We ran r2SCAN+rVV10 on Na4BaCl6 (Cmcm) and found that its isochoric specific heat at 298 K is 0.594 J/(g K). We ran r2SCAN+rVV10 on AgYCa₂Se₄ (P2/m, No. 10) and found that its isochoric specific heat at 298 K is 0.324 J/(g K). We ran r2SCAN meta-GGA on K4UO2(PO4)2 (P42/nmc) and found that its isochoric specific heat at 298 K is 0.513 J/(g K). When KOH (P2₁/c, No. 14) is calculated with r2SCAN meta-GGA, the isochoric specific heat at 298 K is 0.926 J/(g K). When beta-CuI (P3̄m1, No. 164) is calculated with r2SCAN+rVV10, the isochoric specific heat at 298 K is 0.256 J/(g K). We ran r2SCAN meta-GGA on Cr₄GaNiS₈ (F4̄3m, No. 216) and found that its isochoric specific heat at 298 K is 0.514 J/(g K). When chalcopyrite LiGaTe2 (I-42d) is calculated with r2SCAN+rVV10, the isochoric specific heat at 298 K is 0.279 J/(g K). We ran r2SCAN meta-GGA on W₂ErLiO₈ (P2/c, No. 13) and found that its isochoric specific heat at 298 K is 0.330 J/(g K).